Simulation summary

FeNb3S6 (P6322); r2SCAN meta-GGA; volume dependence of the magnetic moment, ∂ln m/∂ln V: 0.07; bulk modulus (K): 79.6 GPa
Sc6Co5 (Immm); r2SCAN meta-GGA; N_3d(EF) of Sc in states/(eV·Sc atom): 0.33; N_3d(EF) of Co in states/(eV·Co atom): 0.16
K4ScPu3Te8 (R-3m); r²SCAN+rVV10; dNN(Sc–Te): 3.00 Å; dNN(Pu–Te): 3.14 Å; dNN(K–Te): 3.46 Å
Re5Co2P12 (Pnnm); r2SCAN meta-GGA; dNN(Co–P): 2.14 Å; distance between nearest phosphorus atoms: 2.25 Å; dNN(Re–P): 2.33 Å
ordered Rb0.5K0.5H (R-3m); r²SCAN shifted to the HSE06 gap; static refractive index n(0): 1.59; high-frequency relative permittivity: 2.54; refractive index at 589 nm: 1.64; static electronic birefringence: 0.001; birefringence at 589 nm: 0.001; Abbe no.: 17
CaCrTi(PO4)3 (R3c); r²SCAN+U; ∂Eg/∂p: -1.8 meV/GPa; calculated slope of Eg versus the natural logarithm of volume: 0.25 eV; calculated logarithmic volume derivative of the minimum direct bandgap: 0.00 eV; volume dependence of the magnetic moment, ∂ln m/∂ln V: 0.08; bulk modulus (K): 140 GPa
La2PdIn (P4/mmm); r2SCAN meta-GGA; single-crystal elastic constant C11: 78.2 GPa; single-crystal elastic constant C12: 42.8 GPa; single-crystal elastic constant C13: 52.3 GPa; single-crystal elastic constant C33: 79.2 GPa; single-crystal elastic constant C44: 17.5 GPa; single-crystal elastic constant C66: 22.2 GPa
TaRuRhGe (I-4m2); r2SCAN meta-GGA; reflectance dip wavelength: 490 nm; reflectance R(λ_dip): 52 %